formula	symmetry	method	highest phonon energy [meV]
L12 ZrIr3	Pm-3m, cubic	r²SCAN	28